DFT results

electron-impact ion-pair formation from gas-phase MoOBr$_{3}$ giving MoOBr$_{2}$⁺ and Br⁻ was studied in CCSD(T)//ωB97X-D3(BJ) (remark: not checked against measurements; some of this molecule's thresholds have a large triples correction), where its thermochemical threshold at 0 K equals 8.41 eV.
Pt(CO)$_{3}$⁻ formation from gaseous Pt(CO)$_{3}$(PH$_{3}$) by electron-induced dipolar dissociation with loss of PH$_{3}$⁺ was studied in r2SCAN-D4//ωB97X-D3(BJ) (remark: not checked against measurements), where its thermochemical threshold at 0 K equals 8.80 eV.
the gas-phase dissociative ionization e⁻ + BiMe2 → BiMe⁺ + CH3 + 2 e⁻ was studied in CCSD(T)//ωB97X-D3(BJ) (remark: not checked against measurements), where its thermochemical threshold at 0 K equals 9.16 eV.
the gas-phase dissociative electron attachment e⁻ + B(OEt) → B + OEt⁻ was studied in CCSD(T)//ωB97X-D3(BJ) (remark: not checked against measurements), where its thermochemical threshold at 0 K equals 4.54 eV.
Within r2SCAN-D4//ωB97X-D3(BJ), the gas-phase dissociative electron attachment e⁻ + InMe2(OSiH3) → InMe(OSiH3) + CH3⁻ (remark: not checked against measurements) is found to have a thermochemical threshold at 0 K of 2.48 eV.
Within B2GP-PLYP-D3(BJ)//ωB97X-D3(BJ), the gas-phase electron-impact dissociative ionization e + POF$_{3}$ → PF$_{3}$⁺ + O + 2e (remark: not checked against measurements) is found to have a thermochemical threshold at 0 K of 16.76 eV.
the gas-phase dissociative ionization e⁻ + Si(vinyl)F3 → Si(vinyl)F2⁺ + F + 2 e⁻ was studied in PBE0-D3(BJ)//ωB97X-D3(BJ) (remark: not checked against measurements), where its thermochemical threshold at 0 K equals 14.26 eV.
the reaction Si$_{2}$H$_{5}$Cl(g) + e⁻ → SiH$_{3}$SiHCl(g) + H⁻(g) (parent molecule: chlorodisilane) was studied in PBE0-D3(BJ)//ωB97X-D3(BJ) (remark: not checked against measurements), where its thermochemical threshold at 0 K equals 2.97 eV.
Within ωB97M-V//ωB97X-D3(BJ), the electron-induced loss of a singly charged hydrogen cation from gas-phase SnH(OH)3 leaving neutral Sn(OH)3 and 2 free electrons (remark: not checked against measurements) is found to have a thermochemical threshold at 0 K of 16.49 eV.
the gas-phase ion-pair formation e⁻ + CHFClBr → CFClBr⁺ + H⁻ + e⁻ was studied in B2GP-PLYP-D3(BJ)//ωB97X-D3(BJ) (remark: not checked against measurements), where its thermochemical threshold at 0 K equals 11.58 eV.
Within CCSD(T)//ωB97X-D3(BJ), the electron-impact fragmentation of RuF3(OH) gas into the positive ion RuF3⁺ and the negative ion OH⁻ (remark: not checked against measurements; a ground state's spin is unsure) is found to have a thermochemical threshold at 0 K of 11.71 eV.
I atom elimination from AuI$_{2}$ upon gas-phase electron capture to leave the AuI⁻ anion was studied in CCSD(T)//ωB97X-D3(BJ) (remark: not checked against measurements), where its thermochemical threshold at 0 K equals -0.32 eV.